C11H11ClN2O in P21; r2SCAN+rVV10; carbon 2p occupation number per atom 2.7; VBM-referenced center of mass of the occupied C 2p partial DOS -5.42 eV; hydrogen 1s occupation number per atom 0.7; VBM-referenced center of mass of the occupied H 1s partial DOS -6.47 eV; oxygen 2p occupation number per atom 4.7; VBM-referenced center of mass of the occupied O 2p partial DOS -3.09 eV
BaSrPdSi3 in #69; r2SCAN; barium 5p occupation number per atom 6.0; barycentre of the filled part of the Ba 5p band referenced to the Fermi energy -13.20 eV; palladium 4d occupation number per atom 9.4; barycentre of the filled part of the Pd 4d band referenced to the Fermi energy -3.12 eV; silicon 3p occupation number per atom 3.3; barycentre of the filled part of the Si 3p band referenced to the Fermi energy -2.53 eV
Hg2Ge2AsP3 in #5; r2SCAN; mercury 5d occupation number per atom 9.9; VBM-referenced center of mass of the occupied Hg 5d partial DOS -7.33 eV; germanium 4s occupation number per atom 1.3; VBM-referenced center of mass of the occupied Ge 4s partial DOS -10.12 eV; germanium 4p occupation number per atom 2.4; arsenic 4s occupation number per atom 1.7
Ti2MnCu in #225; r2SCAN; titanium 3d occupation number per atom 3.0; barycentre of the filled part of the Ti 3d band referenced to the Fermi energy -1.84 eV; manganese 3d occupation number per atom 6.1; barycentre of the filled part of the Mn 3d band referenced to the Fermi energy -1.31 eV; copper 3d occupation number per atom 9.6; barycentre of the filled part of the Cu 3d band referenced to the Fermi energy -3.75 eV
L21 Pd2HfSn; r2SCAN; palladium 4d occupation number per atom 9.3; barycentre of the filled part of the Pd 4d band referenced to the Fermi energy -3.80 eV; hafnium 5d occupation number per atom 2.9; barycentre of the filled part of the Hf 5d band referenced to the Fermi energy -3.06 eV; tin 5s occupation number per atom 1.3; barycentre of the filled part of the Sn 5s band referenced to the Fermi energy -8.55 eV
SrSnS2 in #14; r2SCAN+rVV10; tin 5s occupation number per atom 1.7; VBM-referenced center of mass of the occupied Sn 5s partial DOS -5.62 eV; tin 5p occupation number per atom 1.9; sulfur 3p occupation number per atom 5.0; VBM-referenced center of mass of the occupied S 3p partial DOS -2.73 eV
LaAgIn2 in #63; r2SCAN; indium 5s occupation number per atom 1.1; barycentre of the filled part of the In 5s band referenced to the Fermi energy -5.79 eV; indium 5p occupation number per atom 2.2; barycentre of the filled part of the In 5p band referenced to the Fermi energy -2.51 eV
Rb2ThF6 in #189; r2SCAN; rubidium 4p occupation number per atom 6.0; VBM-referenced center of mass of the occupied Rb 4p partial DOS -6.55 eV; thorium 6d occupation number per atom 1.1; VBM-referenced center of mass of the occupied Th 6d partial DOS -2.12 eV; thorium 5f occupation number per atom 0.5; VBM-referenced center of mass of the occupied Th 5f partial DOS -1.28 eV
Tb2Al in Pnma; r2SCAN; terbium 5d occupation number per atom 2.1; barycentre of the filled part of the Tb 5d band referenced to the Fermi energy -1.52 eV; aluminum 3p occupation number per atom 2.3; barycentre of the filled part of the Al 3p band referenced to the Fermi energy -1.73 eV
K2BeCl4 in #11; r2SCAN+rVV10; potassium 3p occupation number per atom 6.0; VBM-referenced center of mass of the occupied K 3p partial DOS -11.15 eV; chlorine 3p occupation number per atom 5.6; VBM-referenced center of mass of the occupied Cl 3p partial DOS -1.16 eV
CaCuF5 in #15; r2SCAN; copper 3d occupation number per atom 8.6; VBM-referenced center of mass of the occupied Cu 3d partial DOS -3.41 eV; fluorine 2p occupation number per atom 5.7; VBM-referenced center of mass of the occupied F 2p partial DOS -1.98 eV
LaPdGe in #109; r2SCAN; lanthanum 5d occupation number per atom 1.9; barycentre of the filled part of the La 5d band referenced to the Fermi energy -2.25 eV; lanthanum 4f occupation number per atom 0.2; barycentre of the filled part of the La 4f band referenced to the Fermi energy -1.60 eV; palladium 4d occupation number per atom 9.2; barycentre of the filled part of the Pd 4d band referenced to the Fermi energy -3.39 eV
Ba4Au9Al13 in P-6m2; r2SCAN; barium 5p occupation number per atom 5.9; barycentre of the filled part of the Ba 5p band referenced to the Fermi energy -13.26 eV; gold 5d occupation number per atom 9.6; barycentre of the filled part of the Au 5d band referenced to the Fermi energy -5.48 eV; aluminum 3p occupation number per atom 2.4; barycentre of the filled part of the Al 3p band referenced to the Fermi energy -3.33 eV
Li2AgMnCl6 in #1; r2SCAN+U; silver 4d occupation number per atom 9.6; barycentre of the filled part of the Ag 4d band referenced to the Fermi energy -2.99 eV; manganese 3d occupation number per atom 5.1; barycentre of the filled part of the Mn 3d band referenced to the Fermi energy -3.52 eV; chlorine 3p occupation number per atom 5.6; barycentre of the filled part of the Cl 3p band referenced to the Fermi energy -2.62 eV
Zr3Ni2Rh2As4 in #6; r2SCAN; arsenic 4s occupation number per atom 1.5; barycentre of the filled part of the As 4s band referenced to the Fermi energy -12.00 eV; arsenic 4p occupation number per atom 3.7; barycentre of the filled part of the As 4p band referenced to the Fermi energy -4.21 eV
NiAsO2 in #166; r2SCAN+U; nickel 3d occupation number per atom 8.2; barycentre of the filled part of the Ni 3d band referenced to the Fermi energy -3.18 eV; arsenic 4s occupation number per atom 1.5; barycentre of the filled part of the As 4s band referenced to the Fermi energy -9.37 eV; arsenic 4p occupation number per atom 2.2; barycentre of the filled part of the As 4p band referenced to the Fermi energy -4.25 eV
EuSiF6 in #166; r2SCAN; fluorine 2p occupation number per atom 5.3; VBM-referenced center of mass of the occupied F 2p partial DOS -8.32 eV
CaIrZnIn in #12; r2SCAN; iridium 5d occupation number per atom 8.5; barycentre of the filled part of the Ir 5d band referenced to the Fermi energy -2.24 eV; zinc 3d occupation number per atom 10; barycentre of the filled part of the Zn 3d band referenced to the Fermi energy -7.20 eV; indium 5s occupation number per atom 1.3; barycentre of the filled part of the In 5s band referenced to the Fermi energy -5.79 eV
Rb5SI2Br in #63; r2SCAN+rVV10; rubidium 4p occupation number per atom 6.0; VBM-referenced center of mass of the occupied Rb 4p partial DOS -11.05 eV; sulfur 3p occupation number per atom 5.4; VBM-referenced center of mass of the occupied S 3p partial DOS -0.16 eV; iodine 5p occupation number per atom 5.7; VBM-referenced center of mass of the occupied I 5p partial DOS -2.36 eV
Mg30NiAlO32 in #123; r2SCAN+U; nickel 3d occupation number per atom 8.9; VBM-referenced center of mass of the occupied Ni 3d partial DOS -1.68 eV; aluminum 3p occupation number per atom 0.7; VBM-referenced center of mass of the occupied Al 3p partial DOS -7.37 eV; oxygen 2p occupation number per atom 5.5; VBM-referenced center of mass of the occupied O 2p partial DOS -5.62 eV
C6H24F6N2O2Sn in #12; r2SCAN+rVV10; tin 5p occupation number per atom 0.7; VBM-referenced center of mass of the occupied Sn 5p partial DOS -3.54 eV; carbon 2p occupation number per atom 3.2; VBM-referenced center of mass of the occupied C 2p partial DOS -3.30 eV; oxygen 2p occupation number per atom 5.0; VBM-referenced center of mass of the occupied O 2p partial DOS -2.28 eV
La4CuAu in #62; r2SCAN; lanthanum 5d occupation number per atom 2.3; barycentre of the filled part of the La 5d band referenced to the Fermi energy -1.35 eV; lanthanum 4f occupation number per atom 0.1; barycentre of the filled part of the La 4f band referenced to the Fermi energy -1.22 eV; copper 3d occupation number per atom 9.6; barycentre of the filled part of the Cu 3d band referenced to the Fermi energy -3.32 eV
YIn2Sn2 in #63; r2SCAN; tin 5s occupation number per atom 1.5; barycentre of the filled part of the Sn 5s band referenced to the Fermi energy -7.09 eV; tin 5p occupation number per atom 2.6; barycentre of the filled part of the Sn 5p band referenced to the Fermi energy -2.68 eV
CsK(H6TeO6)(SO4) in #14; r2SCAN; oxygen 2p occupation number per atom 5.0; VBM-referenced center of mass of the occupied O 2p partial DOS -2.67 eV